| formula | system | method | remark | result |
|---|---|---|---|---|
| bilayer of GaSe-type GaInS2 (S-Ga-In-S from the bottom) on SnSe2 in AbC CbbC stacking | site order bottom to top, uppercase = anion, coherently strained layers | rev-vdW-DF2 | not checked against measurements; sensitive to the choice of valence shells | energy relative to AbC AccA stacking 69.88 meV per unit cell; d_int (distance between the layers' facing atomic planes) 3.729 Å |
| bilayer of GaSe-type GaInSe2 (Se-In-Ga-Se from the bottom) on SnSe2 in AbC CbbC stacking | site order bottom to top, uppercase = anion, coherently strained layers | rev-vdW-DF2 | not checked against measurements; sensitive to the choice of valence shells | energy relative to AbC AccA stacking 83.64 meV per unit cell; d_int (distance between the layers' facing atomic planes) 3.746 Å |
| a bilayer of GaSe-type GaInSe2 (Se-Ga-In-Se from the bottom) on ZrSe2 in AbC CbbC stacking | sites lettered from the bottom, anions in capitals, strained to a common lattice | r2SCAN+rVV10 | not checked against measurements | energy relative to AbC AccA stacking 77.94 meV per unit cell; d_int (distance between the layers' facing atomic planes) 3.808 Å; electrostatic potential difference (vacuum above minus vacuum below) -148.4 mV |